DFT results

PET-MAD-S 1.6 (machine-learned potential) gives wurtzite gallium(III) phosphide (P63mc) a bulk modulus of 80 GPa. Experiment gives GaP (zincblende, F-43m) a bulk modulus of 88.7 GPa.
GGA-PBEsol gives B2 Co2 Fe1 Ni1 (Cm) a density of states within about 0.2 eV of the Fermi level of 1.047 states/eV per atom, a spin polarisation near the Fermi level of -45.56 % and a largest spin moment on one atom of 1.808 μB.